Calculated properties

RbAgSrCl4 [P21/m] by DFT-HSE06 -> calculated band gap 4.65 eV
CaLaMgAg [F-43m] by DFT-r2SCAN -> mean Bader basin volume (Ca) 16.3 Å³, mean Bader basin volume (La) 29.8 Å³, mean Bader basin volume (Mg) 29.7 Å³, mean Bader basin volume (Ag) 38.4 Å³